Formula  Symmetry  Theory  Magnetic moment [μB/atom]
SrGe2Br6  R3  rev-vdW-DF2  0.00